Rb2NaHoF6 (space group I4/m), F self-interstitial (F(i)); HSE06 hybrid DFT (remark: 4f levels left out); (0/+1) level relative to the valence band maximum 0.43 eV; donor ionization energy (0/+1) 8.46 eV; acceptor ionization energy (−1/0) 2.45 eV; (−1/0) level's depth below the conduction band minimum 6.44 eV
bixbyite In2O3 (space group Ia-3), Hf at the In position paired with an O vacancy defect (HfIn–VO); HSE06 hybrid DFT; E_bind (positive = bound) for Fermi level at the host's own trapped hole's level -1.02 eV; E_bind (positive = bound) for EF at midgap -1.02 eV; E_bind (positive = bound) for EF at the CBM -0.59 eV; E_bind (positive = bound) for neutral pair from neutral constituents -0.59 eV